DFT results

HSE06 gives the (11-20) facet of NbRbCl6 (R-3, no. 148) (14.1 Å film) an average nearest-neighbor distance of 2.487 Å, a slab thickness between the outermost nuclei of 13.52 Å and a minimum distance between any two atoms of 2.323 Å.

r2SCAN+D3(BJ) predicts that a 2D slab of SnLu2Cl2 (P-3m1, no. 164) (2 layers) has an average nearest-neighbor distance of 2.815 Å, a thickness t measured between outermost atomic centres of 15.70 Å and a mean interlayer spacing ⟨d⟩ of 9.242 Å.

PBEsol gives the (100) facet of PdY3 (Pnma, no. 62) (7.0 Å film) an average nearest-neighbor distance of 2.782 Å, a slab thickness between the outermost nuclei of 5.878 Å and a minimum distance between any two atoms of 2.724 Å.

HSE06 predicts that the (100) facet of MnAuCs2Br6 (I4/mmm, no. 139) (11.6 Å film) has an average nearest-neighbor distance of 2.709 Å, a slab thickness between the outermost nuclei of 11.49 Å and a minimum distance between any two atoms of 2.410 Å.